Simulation summary

DFT-r2SCAN predicts that Ni2RhAl5 (Imm2) has a mass per unit volume of 5.620 g/cm3, a mean distance to the closest neighbouring atom of 2.589 Å, a unit-cell parameter a of 3.645 Å, a unit cell dimension b of 3.681 Å, a c of 15.64 Å and an average distance from the Rh site to its 12 nearest neighbors of 2.678 Å.